First-principles data

MACE-MPA-0 (machine-learned potential) gives W4Pd in Fmmm a formation energy per atom of 0.08 eV/atom.
PET-OMat-S (machine-learned potential) gives Cs2HAuCl6 in I4/mmm, tetragonal a formation energy per atom of -1.27 eV/atom.
vdW-DF3-opt2 gives SrYAuS3 in C2/m, monoclinic a formation energy per atom of -1.71 eV/atom.
MACE-MPA-0 (machine-learned potential) predicts that Ni2TeSe3 in C2/m, monoclinic (remark: doubtful: it includes the strain energy of another functional's geometry) has a formation energy per atom of -0.26 eV/atom.